crystal & space group & system & functional & remark & ¹¹⁵In isotropic hyperfine constant [MHz] & axial component of the ¹¹⁵In hyperfine tensor, (A∥ − a_iso)/2 [MHz] \\
\hline
c-diindium trioxide & - & N on the O site, charge 0, spin 1/2, about C1 symmetry, nucleus: In with 5 O at 2.14 to 2.27 Å and 1 N at 2.18 Å, 2.18 Å from the atom with the most spin & DD-PBE0 on HSE06 geometries & the isotropic part lacks core polarization & -158 & -3.40 \\
InGaZnO4 & P2/m & vacancy of Zn, Ga and Zn ordered in rows, charge +1, spin 1/2, about C1 symmetry, nucleus: In with 6 O at 2.15 to 2.25 Å, 3.97 Å from the atom with the most spin & HSE06 hybrid DFT & the state is in doubt; the isotropic part lacks core polarization & -4.49 & 0.27 \\